Calculated properties

[HSE06] As–As bonded As dangling bond with two further Ga back-bonds, close to the Al2O3-on-As-terminated GaAs(001) interface, 1.6 Å into the GaAs from interface 2, the lower As-terminated (001) face of GaAs against Al2O3, total charge 0, reaction: As-H + H2O → As-OH + H2 (remark: one path at one site in one model; an end point may not be fully relaxed; not checked against measurements): FS energy vs. lone neutral passivated center and H2O(g) = 0.15 eV